Simulation summary

Task: estimate the r²SCAN result for Cu3RuMnAs (P21/m).
Answer: average volume per atom 13.7 Å^3/atom